A Sb dopant on a Te site in Mg1 S3 Te1 Zn3 in P3m1 (site fraction 1/4) was studied in MACE-MPA-0 (machine-learned potential), where its ΔE_sub equals 1.2 eV.

Within r2SCAN+rVV10, B2 ScAg(110) surface in Pm-3m (12.0 Å thick film) (remark: doubtful: it includes the strain energy of another functional's geometry) is found to have a surface energy γ of 1.4 J/m2.

Within DFT-LDA, titanium dioxide(001) surface in Pnma (13.6 Å thick film) is found to have an electron affinity χ of 4.5 eV. As measured, TiO2 (rutile, P42/mnm) has an electron affinity of 4 eV (single crystal, derived from Au barrier height, assuming effective mass 9 m0, Au Schottky barrier).

Within PBEsol+D3(BJ), the (100) surface of Ga2Al3P2As3 in Imm2 (8.0 Å film) (remark: doubtful: it includes the strain energy of another functional's geometry) is found to have a surface energy γ of 1.1 J/m2.

Within PBE+D3(BJ), a sheet of 1T-SnSe2 in P-3m1 (2 layers) is found to have an energy of cleavage of 0.4 J/m2.

Bi1 Sb1 Se3(100) surface in Pnma (17.4 Å thick film) was studied in HSE06@PBE, where its theoretical lowest direct bandgap equals 1.495 eV.

Within GGA-PBE, Ni3GeSi2 in Pmmn is found to have an atomic volume of 12 Å3/atom.

Within GGA-PBEsol, the (11-20) surface of CaPbTe2 in R-3m (9.0 Å film) is found to have an electron affinity χ of 3.3 eV.

Ag2CuSn in Pmn21 was studied in PET-OMat-S (machine-learned potential), where its atomic volume equals 18 Å3/atom.

Ba3B6Ge2O16 in P-1 was studied in GGA-PBEsol, where its unit cell dimension a equals 5.103 Å, its unit-cell edge length b equals 7.650 Å, its c-axis lattice parameter equals 8.643 Å, its ρ_calc equals 4.543 g/cc, its average nearest-neighbour interatomic distance equals 1.601 Å and its average distance from Ge to its 4 nearest neighbors equals 1.756 Å.

Within PET-OMat-S (machine-learned potential), the (010) surface of NbRu3Al2 in Cmmm (6.4 Å film) is found to have a surface energy γ of 2.1 J/m2.

A Ta dopant on a W site in Mo1 Se4 W1 in P-6m2 (site fraction 1/4) was studied in GGA-PBE (remark: doubtful: the moment doesn't fit the electron count, so bands are partly filled on this k-mesh), where its net spin magnetic moment per cell equals 0.578 μ_B and its highest spin moment of any atom equals 0.148 μ_B.

Ge1 Pt2 in P31m was studied in GGA-PBEsol, where its unit cell dimension a equals 6.786 Å and its c-axis lattice parameter equals 3.432 Å.

The (001) surface of Al2SiO5 in Cmcm (4.5 Å film) was studied in HSE06@PBE, where its IP equals 6.6 eV.

HfZr3O8 in Amm2 was studied in PBE0@PBE, where its theoretical max. energy gap near EF equals 6.895 eV and its theoretical HOMO-LUMO energy gap ΔEHL equals 6.895 eV.

Mo2 Re1 Se8 W1 in Imm2 was studied in PBE+D3(BJ), where its enthalpy of formation equals -0.5 eV atom⁻¹.

C2 Ta1 Zr1(11-20) surface in R-3m (8.0 Å thick film) was studied in GGA-PBE, where its density of states N(E) averaged over approximately EF ± 0.2 eV equals 0.281 states/eV per atom.

cadmium sulfide(11-20) surface in P63/mmc (11.5 Å thick film) was studied in PET-OMAD-S (machine-learned potential), where its surface energy γ equals 0.4 J/m2.

Within GGA-PBE, the (100) surface of Ni2GeSi in Pmn21 (5.0 Å film) is found to have a theoretical VBM–CBM gap of 0.0 eV.

Au4 Ti1 in I4/m was studied in WC (remark: doubtful), where its density of states N(E) averaged over approximately EF ± 0.2 eV equals 0.469 states/eV per atom.

Within GGA-PBE, a C dopant on a N site in δ′-dititanium nitride (site fraction 1/10) is found to have a unit cell dimension a of 4.155 Å, a c-axis lattice parameter of 8.887 Å, an average distance from the dopant site to its 6 nearest neighbors of 2.087 Å and a volumetric strain based on volume per atom of 0.598 %.

Within GGA-PBEsol, a 2D form of Bi1 Br6 Sb1 is found to have an enthalpy of formation of -0.8 eV atom⁻¹.

Ga1 Mn1 Ni2(100) surface in I4/mmm (7.5 Å thick film) was studied in GGA-PBE, where its density of states N(E) averaged over approximately EF ± 0.2 eV equals 0.736 states/eV per atom, its spin polarization around the Fermi energy equals -8.73 % and its highest spin moment of any atom equals 3.808 μ_B.

Br2 Cd1 Cl6 Zn3 in P3m1 was studied in PBE+D3, where its hole effective mass (harmonic mean over directions) equals 0.895 m_e.

Within PBE+D3(BJ), Hf1 Se2 Sn1 Te2 in Pm is found to have an average interlayer spacing of 6.452 Å.

Within r2SCAN meta-GGA, the (11-20) surface of Ga4AlAs5 in Cm (8.1 Å film) is found to have an average nearest-neighbour interatomic distance of 2.433 Å, an extent of the slab's atomic coordinates along the surface normal of 6.526 Å and a shortest interatomic distance of 2.420 Å.

sodium metasilicate in Cmc21 was studied in SevenNet-l3i5 (machine-learned potential), where its enthalpy of formation equals -2.4 eV atom⁻¹. Experimentally, Na2SiO3 (Cmc21) has a formation enthalpy of -1554.9 kJ/mol (298 K).

Within BLYP, Co2 Fe3 Pt1 in P2/m is found to have a theoretical VBM–CBM gap of 0.0 eV.

A neutral vacancy on the S sublattice in a sheet of Al2 H2 O3 S1 (32-atom supercell, elemental reference states) was studied in MACE-MPA-0 (machine-learned potential), where its E_f equals 0.7 eV.

Within WC, Ga2 In1 P3 in Imm2 (remark: doubtful: it includes the strain energy of another functional's geometry) is found to have an enthalpy of formation of -0.3 eV atom⁻¹.

C2 Si1 W1 in P3m1 was studied in PET-OMAD-S (machine-learned potential) (remark: without LO-TO splitting), where its highest optical phonon frequency at Γ equals 781 cm-1.

Within AM05, a (100) film of WMoSi4 (about 8 Å thick ({001} on the underlying tetragonal axes), with Al for the outermost Si) is found to have a density of states N(E) averaged over approximately EF ± 0.2 eV of 0.781 states/eV per atom.